Calculated properties

crystal, system, theory, remark, result
"Pca21 Sr:HfO2 (6.25% Sr on the cation sublattice, 3.12% compensating V_O on the O sublattice, dopants filling adjacent (001) cation planes in sequence)", "stress-free, Hf30Sr2O62 cell, lowest unconstrained path found for polarization reversal in 32 formula units", HSE06 on r²SCAN+rVV10 geometries, -, computed band gap E_g (at the transition state) 5.52 eV
antiparallel CdCl2/HfSe2 heterobilayer with AbC BaC stacking (CdCl2 on top), "sites lettered from the bottom, anions in capitals, strained to a common lattice", HSE06 on r²SCAN+rVV10 geometries, not checked against measurements, computed band gap E_g 1.36 eV